r²SCAN predicts that the Ga_Al-C_Al associate in sapphire (alumina) (lowest formation energy configuration for each q) (remark: the supercell may bias an open shell's anisotropy; not checked against measurements) has a gradient of formation energy against tensile biaxial strain, (001) plane, charge +3, p-type limit (E_F at VBM) of 125 meV/%, a strain derivative of the defect formation energy for uniaxial stress along [100] (tensile strain positive), charge state +3, E_F at the VBM, minimum over defect orientations of 36 meV/% and a strain coefficient of the formation energy (tension positive) for uniaxial loading along [100] with free lateral relaxation, most positive over orientations, charge +3, Fermi level at E_V of 54 meV/%.
HSEsol gives the Ta_Hf-In_Hf associate in monoclinic hafnium oxide (P21/c, #14) (lowest formation energy configuration for each q) (remark: the supercell may bias an open shell's anisotropy; not checked against measurements) a gradient of formation energy against tensile biaxial strain, (001) plane, charge -1, p-type limit (E_F at VBM) of -14 meV/% and a dE_f/dε (uniaxial stress ∥ [100], tensile ε > 0, q = -1, E_F = E_VBM) of -60 meV/%.
HSE06 gives Ga on Si's site next to S on O's site in alpha-quartz SiO2 (P3221) (in its lowest form at each charge) (remark: the supercell may bias an open shell's anisotropy; not checked against measurements) a rate of change of formation energy with (001) in-plane biaxial tensile strain at charge 0 of -94 meV/%, a strain derivative of the defect formation energy for uniaxial stress along [100] (tensile strain positive), charge state 0, minimum over defect orientations of -78 meV/% and a rate of change of the formation energy with uniaxial-stress tensile strain along [100], q = 0, highest value over orientations of -12 meV/%.